bare wurtzite ZnO(10-10), etch step CF4(g) → CF3 (on 1 O) + F (on 2 Zn) (CF4 breaking its C-F bond), 1.34 nm² cell | HSE06-D3(BJ)//r²SCAN+rVV10 (remark: not checked against measurements) | reaction barrier measured from the adsorbed initial state: 2.51 eV | transition-state energy relative to the separated reactants: 2.28 eV | backward barrier: 3.76 eV | overall energy barrier (largest rise from any state to a later one): 2.51 eV